Simulation summary

When Gd2VAsO8 (Pmma) (2/2 SL) is calculated with PBEsol, the mean separation ⟨d⟩ between arsenic and its 4 closest neighbors is 1.697 angstrom.
When Ni4InSb (F-43m) is calculated with r2SCAN, the cell volume per atom is 13.8 A^3/atom.
We ran HSE06 on MgLaGa4 (F-43m) and found that its density of electronic states g(E) within roughly 0.4 eV on either side of the Fermi level is 0.607 states/eV per atom.
We ran PBEsol on Ca2HfTiSb4 (P21/m) (2/2 SL) and found that its density of electronic states g(E) within roughly 0.4 eV on either side of the Fermi level is 0.385 states/eV per atom.